According to r²SCAN+rVV10, cobalt in I4/mmm (remark: doubtful: it relaxed to a cell whose proportions differ from the given one's by over 8%) has a Poisson's ratio (Hill average) of 0.290, a longitudinal speed of sound in a polycrystal of 6.271 km/s, a transverse speed of sound in a polycrystal of 3.408 km/s and an elastic Debye temperature of 510.8 K. When Co (P63/mmc) is measured, the longitudinal speed of sound is 5.73 km/s (298 K), the transverse speed of sound is 3000 m/s and the Debye temperature is 443 K (calorimetric, low-temperature limit). When Co (hexagonal, P63/mmc) is measured, the Poisson's ratio is 0.31. According to HSE06@PBE, Si8CGe7 in C2 (+0.75% biaxial strain in the (001) plane) has a calculated band gap of 0.89 eV. At the r2SCAN meta-GGA level, rhombohedral lanthanum cobaltite shows a density of states within about 0.2 eV of the Fermi level of 0.151 states/eV per atom, a spin polarisation near the Fermi level of 34.83 % and a largest spin moment on one atom of 1.778 μB. At the DFT (PBEsol) level, Nb3MoRu4 in Pmmm shows a volume of 15.2 Å³ per atom. According to r2SCAN meta-GGA, ThOs2Si2 in I4/mmm (uniaxially strained by +3% along [001], zero transverse strain) has a density of states within about 0.2 eV of the Fermi level of 0.517 states/eV per atom, an energy relative to the unstrained cell of 13.05 meV/atom and a uniaxial stress, positive in tension of 7.500 GPa. At the DFT (PBEsol) level, BaFe2ZrO6 in P4/mmm shows a lattice constant a of 3.769 Å, a lattice constant c of 7.500 Å, a density of 6.798 g/cm³ and a mean distance to the nearest neighbour of 2.018 Å. At the DFT (PBEsol) level, LaN in P63mc (on the lattice of AcN) shows a shear modulus (Hill average) of 24.36 GPa, a Young's modulus (Hill average) of 63.77 GPa, an elastic constant C11 of 87.78 GPa, an elastic constant C12 of 47.16 GPa and an elastic constant C13 of 43.34 GPa. According to DFT (PBEsol), W2MoO9 in Cmmm (-0.8% biaxial strain parallel to (001)) has a volume of 14.8 Å³ per atom.